formula, symmetry, method, average volume per atom [Å3/atom]
KAuCO3, "Cmmm, no. 65", HSE06+D3, 14.7
Li2NiN, "P6/mmm, no. 191", r²SCAN, 10.7